Simulation summary

Calculations on a C atom (bonded to H, 2 C and Ru; one of 5 alike) of intact adsorbed (2,4-dimethylpentadienyl)(ethylcyclopentadienyl)ruthenium on dried a-SiO2 with strained, exposed Si atoms and 1.4 free OH groups per nm² (θ = 0.69 nm⁻²) with PBEsol ΔSCF on r2SCAN+rVV10 geometries (remark: not checked against measurements; one small patch, and a learned potential made the glass; the surface is metastable, as it has a lower form) yield a core-level C 1s binding-energy shift (relative to C bonded to H, 2 C and Ru in gaseous Ru(EtCp)(dmpd), a mean over 5 such atoms) of 1.85 eV. With PBEsol ΔSCF on r2SCAN+rVV10 geometries, we obtain for a C atom (bonded to 2 H and 2 C) of intact adsorbed Si(nPr)Cl3 on hydroxyl-covered anatase TiO2(001) with a terminal OH density of 4.7 × 10¹⁴ cm⁻² (θ = 0.78 nm⁻²) (remark: not checked against measurements; the real surface's full reconstruction is left out) a core-level C 1s binding-energy shift (relative to C bonded to 2 H and 2 C in gaseous Si(nPr)Cl3) of -1.16 eV. With r2SCAN ΔSCF on r2SCAN+rVV10 geometries, we obtain for a C atom (bonded to 2 C and F) of intact adsorbed hexafluorobutadiene on bare monoclinic HfO2(001) (coverage 0.95 per nm²) (remark: not checked against measurements; the surface is metastable, as it has a lower form; at best metastable, as a reacted form is lower; a bond of the surface opens) a C 1s XPS binding-energy shift vs. the C with 2 C and F neighbors in gas-phase C4F6 of -1.33 eV, an initial-state part of the C 1s shift (relative to C bonded to 2 C and F in gaseous C4F6) of 0.07 eV and a final-state (screening) part of the C 1s shift (relative to C bonded to 2 C and F in gaseous C4F6) of -1.40 eV. With PBEsol ΔSCF on r2SCAN+rVV10 geometries, we obtain for a C atom (bonded to 2 H, C and Si) of intact adsorbed Si(nPr)(OMe)3 on hydroxylated (-111) face of monoclinic-phase ZrO2 bearing 4.5 bridging OH groups per square nanometer (θ = 0.75 nm⁻²) (remark: not checked against measurements; a bond of the surface opens) a core-level C 1s binding-energy shift (relative to C bonded to 2 H, C and Si in gaseous Si(nPr)(OMe)3) of -0.63 eV. With r2SCAN ΔSCF, we obtain for C on Si's site next to Hf on Si's site in beta-Si3N4 in P63/m (charge -2, atom: C with 2 N at 1.31 to 1.38 Å and 1 Si at 2.03 Å, part of the defect) (remark: such values missed their lab check) a ΔE_B(C 1s) relative to C_Si (q = 0) of -4.67 eV, an initial-state contribution to the C 1s core-level shift relative to substitutional C on the Si site in charge state 0 of -4.55 eV and a final-state contribution to the C 1s core-level shift relative to C on the Si site in charge state 0 of -0.12 eV. With r2SCAN ΔSCF on r2SCAN+rVV10 geometries, we obtain for a C atom (in C2H6N; bonded to 3 H and N; one of 2 alike) of the adsorbed product of the step Hf(NMe2)4 → Hf(NMe2)3* + NMe2* on bare Ru(0001) (coverage 0.99 per nm²) (remark: not checked against measurements; the product may have lower forms) a core-level C 1s binding-energy shift (relative to C bonded to 3 H and N in gaseous Hf(NMe2)4, a mean over 8 such atoms, after adding the adsorbate-free surface's work function) of -0.59 eV, an initial-state part of the C 1s shift (relative to C bonded to 3 H and N in gaseous Hf(NMe2)4, a mean over 8 such atoms, after adding the adsorbate-free surface's work function) of 1.89 eV and a final-state (screening) part of the C 1s shift (relative to C bonded to 3 H and N in gaseous Hf(NMe2)4, a mean over 8 such atoms, after adding the adsorbate-free surface's work function) of -2.48 eV. With r2SCAN ΔSCF on r2SCAN+rVV10 geometries, we obtain for a C atom (in a molecule with no bond to the surface; bonded to 2 N) of intact adsorbed 1,3-dimethylimidazol-2-ylidene on hydroxylated α-Al2O3(0001) surface with 15.3 bridging OH groups per nm² (θ = 0.73 nm⁻²) (remark: not checked against measurements) a ΔBE of C 1s vs. 2-fold N-coordinated C in gas-phase IMe carbene of -0.23 eV, an initial-state part of the C 1s shift (relative to C bonded to 2 N in gaseous IMe) of 0.63 eV and a final-state (screening) part of the C 1s shift (relative to C bonded to 2 N in gaseous IMe) of -0.86 eV. Calculations on a C atom (bonded to 4 Si at 1.86 to 2.03 Å; 2.9 Å from the defect's centre; 1.0 Å into the 4H-SiC from the interface) at interstitial H (charge -1; 1.2 Å into the amorphous SiO2 from the interface) in a stack of SiO2 on (1-100) 4H-SiC with r2SCAN ΔSCF on HSE06 geometries (remark: atoms' shifts narrowly missed their lab check; one small model of the interface; its carriers may lie in a trap of the stack's own; atoms move off their sites; the H stays a proton, with its electrons on the stack's own atoms) yield a ΔE_B(C 1s) relative to the same atom in the defect-free system of -0.87 eV.